Bi4AsO4I (C2/m), -1.5% uniaxial strain along [001]
functional: SevenNet-0 (machine-learned potential)
energy relative to the unstrained cell: 0.920 meV/atom
uniaxial stress, positive in tension: -0.941 GPa

ordered MoSSe0.5Te0.5 (P3m1), uniaxial strain ε = +2% along [11-20]
functional: PBE+D3(BJ)
energy relative to the unstrained cell: 4.016 meV/atom
uniaxial stress, positive in tension: 3.400 GPa

MgSiNSb (P3m1), -2% uniaxial strain along [0001]
functional: PBEsol
energy relative to the unstrained cell: 2.852 meV/atom
uniaxial stress, positive in tension: -2.369 GPa

Nb3V2CN4 (Amm2), ε_biax = +3% in the (010) plane
functional: PET-MAD-S 1.6 (machine-learned potential)
energy relative to the unstrained cell: 36.64 meV/atom
mean in-plane stress, positive in tension: 18.73 GPa

PbSnI6 (R3), -2.4% strain along the [11-20] axis, no transverse cell relaxation
functional: MACE-MPA-0+D3(BJ) (machine-learned potential)
energy relative to the unstrained cell: 1.473 meV/atom
uniaxial stress, positive in tension: -0.488 GPa

GaAlPAs (R3m), +1% biaxial strain in the (11-20) plane, other dimensions held
functional: PBEsol
energy relative to the unstrained cell: 2.389 meV/atom
mean in-plane stress, positive in tension: 1.839 GPa

ordered Ge0.375Si0.625 (Cmm2), uniaxial strain ε = -0.8% along [010]
functional: GFN1-xTB (tight binding)
energy relative to the unstrained cell: 0.512 meV/atom
uniaxial stress, positive in tension: -0.895 GPa

Ta2WRu9 (P4/mmm), -1% biaxial strain in the (001) plane
functional: SevenNet-0 (machine-learned potential)
energy relative to the unstrained cell: 1.403 meV/atom
mean in-plane stress, positive in tension: -1.510 GPa